| Compound | Case | Theory | Remark | C_Q (e²qQ/h) of ¹⁷O [MHz] |
|---|---|---|---|---|
| InGaZnO4 in the amorphous phase | O atom (bonded to 1 In and 2 Ga at 1.82 to 2.16 Å), pristine structure from quench run 7 | r²SCAN with semicore states | such values missed their lab check; a learned potential made the glass | 5.18 |